First-principles data

crystal & case & theory & remark & O Bader charge (ground state) [e] & Q_Bader of O (final state, incl. core-hole charge) [e] & ΔN_Bader of the adsorbate (core-hole state minus ground state, overestimates charge transfer) \\
\hline
OH-terminated m-HfO₂(1̄11) (terminal OH: 2.3 nm⁻², bridging OH: 2.3 nm⁻²) & O atom (bonded to C; accepting an H bond from O; one of 2 alike) of intact adsorbed Mo(CO)6, 0.76 nm⁻² coverage & r2SCAN on r2SCAN+rVV10 geometries & a bond of the surface opens & -1.19 & -0.71 & 0.15 \\